Compound, Theory, Result
HfIr₃(110) (Pm3̄m)/W(110) (Im3̄m), r2SCAN+rVV10, W_sep 5.87 J m-2; minimum atom–atom distance between film and substrate 2.52 Å; contact potential difference V_CPD -0.230 eV
ZnSiO₃(100) (C2/c)/ScCl₃(0001) (R3̄) stack, r2SCAN+rVV10 with HSE06 band edges, valence band offset of ZnSiO₃ with respect to ScCl₃ 1.63 eV; conduction band offset of ZnSiO₃ with respect to ScCl₃ 2.03 eV